First-principles data

Formula; Symmetry; Method; Result
monoclinic Al₄Pd₂La₃; #12; r2SCAN meta-GGA; "field gradient Vzz (Pd) 18.8 ×10²¹ V/m²; field gradient's asymmetry (Pd) 0.15; quadrupole coupling size (Pd) 301 MHz; highest NQR line (Pd) 89.8 MHz"
hexagonal GaMnCe₃S₇; #173; r2SCAN meta-GGA; "electrons per atom (filled shells, Ce 5d) 1.7; electrons per atom (filled shells, Ce 4f) 1.2; band centre from the valence band top (filled shells, Ce 4f) -0.27 eV; electrons per atom (filled shells, Mn 3d) 5.3; band centre from the valence band top (filled shells, Mn 3d) -3.31 eV; electrons per atom (filled shells, Ga 4s) 0.9"
orthorhombic Sn₈Mg₃Ba₃; #71; r2SCAN meta-GGA; mean interband ε2 from 800 to 2500 nm 27
rhombohedral HoLiNa₂Cl₆; #146; r2SCAN+rVV10; energy of formation -2.36 eV/atom
orthorhombic Ag₂TiZr₂; #65; r2SCAN meta-GGA; "field gradient Vzz (Zr) -2.31 ×10²¹ V/m²; field gradient's asymmetry (Zr) 0.39; quadrupole coupling size (Zr) 9.83 MHz; highest NQR line (Zr) 2.86 MHz; field gradient Vzz (Ti) -0.37 ×10²¹ V/m²; field gradient's asymmetry (Ti) 0.61"
tetragonal In₂PdRhBa; #129; r2SCAN meta-GGA; density 7.91 g/cm³
monoclinic Au₂Sr₂Ba₃; #12; r2SCAN meta-GGA; elastic constant (C46) -0.6 GPa
monoclinic CrI₂ (chromium diiodide); #12; r2SCAN+U+rVV10; sizes of spin moments (with spin-orbit coupling, Cr) 3.74 μB